Calculated properties

LDA predicts that TaWS4 (space group P-6m2) has a K0 of 70 GPa. GFN1-xTB (tight binding) predicts that InAl5PAs5 (space group Cm) has a K0 of 62 GPa. PBEsol predicts that LiAg2Sn (space group Pm-3m) has a K0 of 70 GPa. SevenNet-0 (machine-learned potential) predicts that Ge3Hf3N8 (space group Cc) has a K0 of 113 GPa. SevenNet-0+D3(BJ) (machine-learned potential) gives Sr2ZrHfO6 (space group Pmm2) a K0 of 156 GPa. MACE-MPA-0 (machine-learned potential) gives Fe2PtNi9 (space group P4/mmm) a K0 of 212 GPa. PBEsol predicts that LaIn2N3 (space group P-3m1) has a K0 of 152 GPa. PET-OMAD-S (machine-learned potential) predicts that Li3PS2Se2 (space group P-421m) (Cmm2 order with 29% unlike pairs) has a K0 of 26 GPa. CHGNet 0.3.0 (machine-learned potential) predicts that Heusler Co2MnGa has a K0 of 189 GPa. PBE predicts that PbSnS2 (space group P4/mmm) has a K0 of 54 GPa. SevenNet-l3i5 (machine-learned potential) gives Cd2TiSiO6 (space group P4/mmm) a K0 of 208 GPa. SevenNet-l3i5+D3(BJ) (machine-learned potential) gives Sc4InN5 (space group C2/m) a K0 of 203 GPa. CHGNet 0.3.0 (machine-learned potential) gives ScRu (space group Pm-3m) (constrained to the ScPt lattice) a K0 of 102 GPa. MACE-MPA-0 (machine-learned potential) gives ordered Cd0.2Hg0.8S (space group R3m) a K0 of 49 GPa. GFN1-xTB (tight binding) predicts that In3PAs2 (space group Imm2) has a K0 of 57 GPa. MACE-MPA-0+D3(BJ) (machine-learned potential) gives YAlO3 (space group R32) a K0 of 181 GPa. Measurements on YAlO3 (Pnma) find a bulk modulus of 192 GPa. EAM (force field) predicts that PdPtNi6 (space group Pmm2) has a K0 of 182 GPa. PBE predicts that LiPbH3 (space group Pm-3m) (on the lattice of LiBaH3) has a K0 of 25 GPa. PBE gives Cd2Zn2S3Te (space group P3m1) a K0 of 51 GPa. PET-OMAD-S (machine-learned potential) predicts that TaNb3As2N2 (space group Cm) has a K0 of 222 GPa. RPBE+D3 predicts that zinc-blende GaAs (space group F-43m) has a K0 of 66 GPa. In experiments on it, the bulk modulus is 75 GPa (cubic). PBE+D3(BJ) predicts that Al2GaSb2As (space group P3m1) has a K0 of 56 GPa. PBE predicts that cubic GeTe (space group Fm-3m) has a K0 of 48 GPa. When GeTe (R3m) is measured, the bulk modulus is 49.9 GPa. AM05 gives ordered SnS0.2Te0.8 (space group I4/mmm) a K0 of 49 GPa.